First-principles data

amorphous InGaZnO_x (In/Ga/Zn molar ratio 2/1/2), O atom (of a hydroxyl; neighbours In at 2.16 Å (which has 5 O), In at 2.22 Å (5 O), Zn at 2.33 Å (5 O); H at 0.981 Å; 0.98 Å from the defect) at two interstitial H from a split H2 (charge 0; as one H on metal and a hydroxyl; the metals nearest to either H are Zn at 1.6 Å, In at 2.7 Å, In at 2.8 Å, Zn at 2.8 Å and In at 3.1 Å) | r2SCAN (remark: not checked against measurements; a learned potential made the glass; with the core hole its sign may differ) | initial-state O 1s binding energy relative to the average for oxygen in the defect-free film 0.79 eV | initial-state ΔBE(O 1s) vs. the same atom without the defect 1.26 eV
amorphous InGaZnO_x (In/Ga/Zn molar ratio 1/4/1), O atom (bonded to 2 In and 1 Ga; 3.95 Å from the defect) at an O vacancy with one H 2.5 Å away (charge +1; as H on metal; the missing O was bonded to 3 Ga; the metals nearest to the vacant site are Ga at 1.8 Å, Ga at 2.2 Å, Ga at 2.3 Å, Zn at 2.8 Å and Ga at 3.1 Å) | r2SCAN (remark: not checked against measurements; a learned potential made the glass; without the cell's charged background, about 0.2 eV higher per unit of positive charge; with the core hole its sign may differ) | initial-state O 1s binding energy relative to the average for oxygen in the defect-free film 0.18 eV | initial-state ΔBE(O 1s) vs. the same atom without the defect 0.30 eV
amorphous InGaO_x (In/Ga = 1/1), O atom (bonded to 2 In and 2 Ga; 3.36 Å from the defect) at an O vacancy (charge 0; the missing O was bonded to 3 In and 1 Ga; nearest metals In at 1.7 Å, In at 2.0 Å, In at 2.4 Å, Ga at 2.4 Å and Ga at 3.4 Å) | r2SCAN (remark: not checked against measurements; a learned potential made the glass; with the core hole its sign may differ) | initial-state O 1s binding energy relative to the average for oxygen in the defect-free film 0.27 eV | initial-state ΔBE(O 1s) vs. the same atom without the defect -0.16 eV
amorphous In-Ga-Zn oxide (In:Ga:Zn = 3:1:2), O atom (bonded to 3 In and 1 Zn; 3.09 Å from the defect) at interstitial H (charge +1; as a hydroxyl; nearest metals In at 2.4 Å, In at 2.4 Å, Ga at 2.4 Å, Zn at 2.6 Å and Zn at 3.2 Å) | r2SCAN (remark: not checked against measurements; a learned potential made the glass; without the cell's charged background, about 0.2 eV higher per unit of positive charge; with the core hole its sign may differ) | initial-state O 1s binding energy relative to the average for oxygen in the defect-free film 0.17 eV | initial-state ΔBE(O 1s) vs. the same atom without the defect 0.20 eV